Pbcn TiO2 (100) slab model (α-PbO2 prototype, 5 cation layers, no substrate), indexed with a = 4.5 Å, b = 5.5 Å, c = 4.9 Å, no adsorbates; r2SCAN+rVV10 (remark: not checked against measurements; these methods wrongly put other TiO2 phases below rutile); energy relative to the bulk rutile (P42/mnm) phase 550.6 meV per cation; energy of the crystal that it was cut from relative to the bulk rutile (P42/mnm) phase -26.6 meV per cation